First-principles data

When Sr₂YSbO₆ (space group C2/m) is calculated with HSE, the calculated energy gap is 5.76 eV.

When BeHgGeS₄ (space group I4̄) is calculated with HISS, the atomic volume is 20.7 Å3/atom.

We ran GGA-PBEsol on BaSrCu₂Si₂ (space group P3̄m1) and found that its electronic DOS in a window of about ±0.2 eV centered on the Fermi energy is 0.674 states/eV per atom, its Drude plasma energy ħω_p averaged over directions is 4.758 eV, its in-plane Drude plasma frequency is 5.704 eV, its Drude ħω_p (c-axis component) is 1.693 eV, its bulk resistivity × MFP, directional mean is 12.25 10⁻¹⁶ Ω m² and its ρ0λ within the basal plane is 8.833 10⁻¹⁶ Ω m².

When In3GaN3Sb (space group R3m) is calculated with MACE-MPA-0 (machine-learned potential), the Hill-averaged shear modulus GH is 25.73 GPa, the Hill Young's modulus EH is 69.35 GPa, the elastic stiffness coefficient c11 is 106.6 GPa, the elastic stiffness coefficient c12 is 49.76 GPa, the elastic stiffness coefficient c13 is 60.85 GPa and the elastic stiffness coefficient c33 is 135.4 GPa.

We ran HSE on MgY₂Cu (space group P4mm) and found that its electronic DOS in a window of about ±0.2 eV centered on the Fermi energy is 0.954 states/eV per atom and its Fermi-surface average of vF is 3.858 10⁵ m/s.

When WTaAl₂ (space group Cmmm) (at the lattice parameters of TiTaAl₂) is calculated with DFT-LDA, the electronic DOS in a window of about ±0.2 eV centered on the Fermi energy is 0.594 states/eV per atom and the Fermi-surface average of vF is 5.473 10⁵ m/s.

When In₂AgSn₂ (space group P3m1) is calculated with PET-OMat-S (machine-learned potential) (remark: doubtful: it relaxed to a cell whose proportions differ from the given one's by over 8%; without LO-TO splitting), the highest optical phonon frequency at Γ is 115 cm⁻¹.

We ran optB88-vdW on ordered GaAs₀.₈Sb₀.₂ (space group I4̄m2) (remark: doubtful: it includes the strain energy of another functional's geometry) and found that its formation enthalpy is -0.28 eV per atom.